Compound, Symmetry, System, Method, Remark, Result
Pt3Se, "Cmcm, No. 63", -, HSE06, -, electronic density of states near the Fermi level (within about 0.2 eV) 0.408 states/eV per atom
GaCuDy2, "P4/mmm, No. 123", -, PBEsol+SOC, not the ground state, electronic density of states near the Fermi level (within about 0.2 eV) 3.992 states/eV per atom; largest local spin magnetic moment μ_spin 4.516 μB; highest atom-resolved orbital moment mL in absolute value 3.274 μB
Ga4CuIr3La2, "P-4m2, No. 115", -, optPBE-vdW, -, electronic density of states near the Fermi level (within about 0.2 eV) 0.731 states/eV per atom
BeCuSe2, "I-42d, No. 122", "+1% [110] uniaxial strain, lateral dimensions fixed", HSE06, -, electronic density of states near the Fermi level (within about 0.2 eV) 0.514 states/eV per atom
V2WHfC4, "C2/m, No. 12", -, HSE06, -, electronic density of states near the Fermi level (within about 0.2 eV) 0.318 states/eV per atom
PtVSe2Te2, -, "2D sheet, lattice fixed to that of TaPtSe2Te2", PBEsol, -, electronic density of states near the Fermi level (within about 0.2 eV) 0.527 states/eV per atom; spin polarization near the Fermi level 46.99 %; largest local spin magnetic moment μ_spin 0.819 μB
ScPd6Pb2, P-62m, -, HSE06, -, electronic density of states near the Fermi level (within about 0.2 eV) 0.184 states/eV per atom
FePtB2, Amm2, -, PBEsol, -, electronic density of states near the Fermi level (within about 0.2 eV) 0.434 states/eV per atom; average electron speed at the Fermi level 3.284 10⁵ m/s; spin polarization near the Fermi level -15.68 %; largest local spin magnetic moment μ_spin 1.186 μB